| Formula | Case | Method | Remark | Quadrupole coupling C_Q of ¹⁷O [MHz] | Field-gradient asymmetry η |
|---|---|---|---|---|---|
| am-InGaZnO4 | O atom (bonded to 3 In and 1 Zn; 3.17 Å from the defect) at an O vacancy holding one H (charge -1; as H on metal; the missing O was bonded to 1 Ga and 3 Zn; nearest metals Zn at 1.8 Å, Zn at 1.9 Å, Zn at 2.0 Å, Ga at 3.0 Å and In at 3.3 Å) | r2SCAN | such values missed their lab check; a learned potential made the glass; it may ionize in a larger cell; metals trap two of the electrons, and in HSE06 such forms are almost never as stable as charge +1 | -3.23 | 0.26 |